## HgCd2Te3 [No. 9], at 300 kelvin
r²SCAN+rVV10 results
phonon frequency below which 50% of the heat is carried for a grain size of 100 nm: 29 cm-1
phonon frequency below which 90% of the heat is carried for a grain size of 100 nm: 78 cm-1

## MgZnSeS [P3m1], at 300 K
r2SCAN results
phonon frequency below which 50% of the heat is carried for a grain size of 100 nm: 65 cm-1
phonon frequency below which 90% of the heat is carried for a grain size of 100 nm: 110 cm-1

## SrCaF4 [No. 123], at 300 kelvin
r2SCAN results
phonon frequency below which 50% of the heat is carried for a grain size of 100 nm: 105 cm-1
phonon frequency below which 90% of the heat is carried for a grain size of 100 nm: 261 cm-1

## Y3CuGeS7 [No. 173], at 600 kelvin
r2SCAN results
phonon frequency below which 50% of the heat is carried for a grain size of 100 nm: 45 cm-1
phonon frequency below which 90% of the heat is carried for a grain size of 100 nm: 103 cm-1